Simulation summary

formula; theory; Sc-Cl distance (reacting bond in the first reactant) [Å]; Sc-Cl Mayer bond order (reacting bond in the first reactant); Hirshfeld charge on the Sc in the first reactant [e]; H-F distance (reacting bond in the second reactant) [Å]; H-F Mayer bond order (reacting bond in the second reactant)
the gas-phase protolysis ScCl2F + HF → ScClF2 + HCl; ωB97X-D3(BJ); 2.28; 1.05; 0.80; 0.93; 0.97